DFT results

According to HSE06 on r2SCAN+rVV10 geometries, single-layer TiOI₂ with the NbOI₂-type structure (homogeneous switching at fixed cell) (remark: not checked against measurements; not at this method's own saddle) has a barrier to ferroelectric switching of 166.26 meV per 8-atom cell.